First-principles data

## MnRh2O4 in Fd-3m, +4.5% shear strain between [001] and [110]
DFT (PBE) results
theoretical smallest direct gap: 0.719 eV

## Ir3Rh in C2/m, applied [100]–[010] shear of +3.38%
DFT (PBE) results
theoretical band gap: 0.00 eV

## ordered Sn2.25Si0.75O4 in C222, (001) plane strained biaxially by +3%, remaining dimensions unchanged
DFT (PBEsol) results
remark: doubtful
mean electron mass: 0.54 electron masses

## Sr2TiSnO6 in P4mm, +1.5% (001) biaxial strain
rigid-ion Morse (force field) results
remark: doubtful
energy relative to the unstrained cell: 5.103 meV/atom
mean in-plane stress, positive in tension: 4.145 GPa

## GeSi4 in R3m, +0.75% biaxial strain in the (0001) plane
PET-MAD-S 1.6 (machine-learned potential) results
volume: 20.9 Å³ per atom

## BaPd2PSb in P4mm, -1% (001) biaxial strain
MACE-MPA-0 (machine-learned potential) results
energy relative to the unstrained cell: 0.741 meV/atom
mean in-plane stress, positive in tension: -0.513 GPa

## Al3AsSb2 in Imm2, (001) plane strained biaxially by -3%, remaining dimensions unchanged
DFT (PBE) results
mean distance to the nearest neighbour: 2.511 Å
shortest distance from Sb to its first shell of neighbours: 2.625 Å
longest distance from Sb to its first shell of neighbours: 2.640 Å

## Heusler Ni2MnSn in Fm-3m
DFT (PBEsol) results
density of states within about 0.2 eV of the Fermi level: 0.657 states/eV per atom
mean Fermi velocity: 4.358 10⁵ m/s
spin polarisation near the Fermi level: -28.25 %
largest spin moment on one atom: 3.356 μB